Calculated properties

Mn8Si (Fmm2) by r2SCAN → magnetic moment 0.6 μ_B/atom
InRhNi4 (01-11) (P3m1) by r2SCAN → E_surf 1.7 J m⁻²
Zn2HfMg (P4/mmm) by r2SCAN → D_calc 7.98 g/cm3, cohesive energy 2.94 eV atom⁻¹, density of states at the Fermi level 0.335 per eV per atom
Sr2InAlO5 (P21/c) by r2SCAN → magnetic moment 0.0 μ_B/atom
Bi2S5 (P21) by r2SCAN+rVV10 → formation energy -0.2 eV atom⁻¹
TaMo2N3 (C2/m) by r2SCAN → volume 11 Å3/atom
RuFeCo2S5 (I-4) by r2SCAN+rVV10 → volume 16 Å3/atom
TiK2F6 (P-3m1) by r2SCAN+U → formation energy -3.5 eV atom⁻¹
WRuIr2Pt (P4/nmm) by r2SCAN → magnetic moment 0.0 μ_B/atom
AuF2 (Immm) by r2SCAN → site magnetic moment (max.) 0.47 μ_B, volume magnetization μ0M 0.00 T, lowest energy among non-FM spin configurations, referenced to FM -75 meV per magnetic atom
BiSb (C2/m) by r2SCAN+D4 → formation energy 0.0 eV atom⁻¹
VCu3S3 (P2) by r2SCAN+rVV10 → magnetic moment 0.0 μ_B/atom
AlV2Ti (I4/mmm) by PBEsol → shear modulus 38.5 GPa, E 107 GPa
TiCuS2 (P21/m) by r2SCAN+rVV10 → site magnetic moment (max.) 0.61 μ_B, volume magnetization μ0M 0.00 T, unsigned degree of spin polarisation at EF 0.00 %, lowest energy among non-FM spin configurations, referenced to FM -11 meV per magnetic atom
MgSb2S4 (C2/m) by HSE06 → calculated direct band gap 2.21 eV
W6B (Cmcm) by r2SCAN → formation energy -0.1 eV atom⁻¹
YBiIrSe5 (C2/m) by r2SCAN+rVV10 → formation energy -0.9 eV atom⁻¹
Rh2La3Ge4 (31-1) (C2/m) by r2SCAN → E_surf 1.0 J m⁻²
LaMnSiO5 (C2/c) by r2SCAN → bulk modulus K 144 GPa
Rh4FeCa2B4 (Fmmm), double counting: fixed, bands: r2scan, kelvin: 600 by r2SCAN+DMFT at 600 K with a fixed double counting, paramagnetic → paramagnetic DMFT band gap 0.0 eV, max. long-lived local moment mz (DMFT, PM phase) 1.04 μ_B, largest single-axis instantaneous local moment from dynamical mean-field theory 1.88 μ_B
MgB12H9 (010) (Cm) by r2SCAN → E_surf 0.7 J m⁻²
Li3Fe2P4O14 (P1) by HSE06 → formation energy -2.3 eV atom⁻¹
SnCo4Fe3 (P4/mmm) by r2SCAN → D_calc 8.75 g/cm3, energy above the lowest-energy combination of other phases 48 meV per atom, cohesive energy 4.64 eV atom⁻¹, density of states at the Fermi level 0.23 per eV per atom
RuGa2O7 (P-1) by r2SCAN+rVV10 → formation energy -1.4 eV atom⁻¹